Compound & Symmetry & Method & Remark & Energy of mixing from In3AlPAs3 and Ga3AlPAs3 in the Pmm2 structure [meV/atom] \\
\hline
ordered In0.125Ga0.625Al0.25P0.25As0.75 & Fmm2 & HSE06 & doubtful: it includes the strain energy of another functional's geometry & 7.836 \\
In3Ga3Al2P2As6 & C2 & TM & doubtful: it includes the strain energy of another functional's geometry & 5.236 \\